Calculated properties

TiI₄* → TiI₃* + I* on Si-terminated C54-TiSi₂(111) with preadsorbed N(CH₃)₂ at 3.7 nm⁻², simulation cell of 1.36 nm² in the surface plane; rev-vdW-DF2 (remark: this method missed its lab check on clean surfaces' barriers; the surface itself rearranges; the layer rearranges into a higher form than its reference, and a lower one may exist; it binds differently on the clean surface; the clean surface's value is doubtful); coverage-induced shift of the transition-state energy from its clean-surface value, both relative to the gas phase 1.99 eV